Computed values

Rh(C2H4)2Cp adsorbed on Rh(111) precovered with 5.1 O per nm², 1.57 nm² cell | r2SCAN+rVV10//rev-vdW-DF2 (remark: the same calculation in rev-vdW-DF2 missed its lab check on clean surfaces; the slab's lower magnetic state isn't used) | formation energy (against Rh(C2H4)2Cp(g)) -1.59 eV | adsorption energy difference from the bare surface (positive if weaker) 0.18 eV
Si-terminated TiSi(210) slab with SiI3 adsorbed (bulk axes b < c < a) | optB88-vdW//rev-vdW-DF2 (remark: the same calculation in rev-vdW-DF2 missed its lab check; an adsorbate has partly split; some starts fell apart, so it may be short-lived) | energy of formation from HI(g), SiH4(g) and H2(g) -4.40 eV
Ru(Me-amd)(CO) adsorbed on Ru(10-11), Me-amd: N,N'-dimethylacetamidinate | optB88-vdW//rev-vdW-DF2 (remark: the same calculation in rev-vdW-DF2 missed its lab check; close to its periodic image, so may depend on the cell's size) | E_f [Ru(s)/CH4(g)/NH3(g)/H2O(g)/H2(g) references] 3.63 eV
adsorbed Ru(PF3)3 on Al-terminated RuAl(100) | r2SCAN+rVV10//rev-vdW-DF2 (remark: the same calculation in rev-vdW-DF2 missed its lab check; some starts fell apart, so it may be short-lived) | ΔE_form (ref. Ru(s), HF(g), PH3(g), H2(g)) -9.27 eV